Computed values

BiGa₄Sb₃ (space group P4̄3m), wavelength: 231, thickness: 10 / r2SCAN+rVV10 / total solar absorptance of a smooth, flat surface: 56 % / visible light transmission (VLT) at 10 nm film thickness: 29 % / hyperbolic window width ΔE: 0.00 eV / absolute reflectance anisotropy between polarizations at 231 nm: 0 points
Sb₃Sc₄Te (space group P6₃/mmc) / r2SCAN+rVV10 / shear modulus: 43 GPa / elastic modulus (E): 107 GPa